Calculated properties

crystal; space group; theory; remark; bulk modulus [GPa]
Y2Sc4AsS5; P1; r2SCAN; -; 98
Mg4HgPbSe4Te2; Cm; r2SCAN; -; 41
intermetallic Cu5GaAl2; I4/mmm; PBEsol; -; 142
intermetallic MgCd5Y3Ag3; Imm2; r2SCAN; -; 69
Mg2RhSi; P63/mmc; PBEsol; -; 101
Ta2RuRhGaAl; Amm2; r2SCAN; -; 216
beryllium zinc telluride (BeZnTe2); I-42d; PBEsol; -; 55
SrRuNiO6; P312; PBEsol; -; 104
TiSnS4; Imma; PET-MAD-S 1.6 (machine-learned potential); -; 46
SrPb5Te6; P-31m; N12; -; 38
Fe6ZrGe4; R-3m; PET-OMat-S (machine-learned potential); not the ground state; 134
Ge2Si7C; Imm2; PET-MAD-S 1.6+D3(BJ) (machine-learned potential); -; 99
intermetallic Ti6CrIr5; Cmmm; PET-OMat-S (machine-learned potential); -; 210
InAl4As3Sb2; C2; PET-OMat-S (machine-learned potential); -; 56
Cu2HfSeS2; P21/m; PET-MAD-S 1.6 (machine-learned potential); -; 51
intermetallic W3Fe4Ga; Pmmm; PET-OMat-S (machine-learned potential); -; 201
RbTlI2; R-3m; PET-OMAD-S (machine-learned potential); -; 14
Cs2KRbTe4Se2; Cm; PET-OMAD-S (machine-learned potential); doubtful: it relaxed to a cell whose proportions differ from the given one's by over 8%; 15
Co4Pd3; P3m1; PBEsol; -; 217
intermetallic Zr7TiCo2Ag6; I4mm; EAM (force field); -; 119
intermetallic Ag5In4; P-1; PBEsol; -; 74
Rb2KNb3O9; P3m1; PBEsol; -; 113
Ir4Co6NiPtAl4; Fmmm; MACE-MPA-0 (machine-learned potential); -; 194
hafnium zirconium nitride (Hf3ZrN4); C2/c; PET-OMat-S (machine-learned potential); -; 249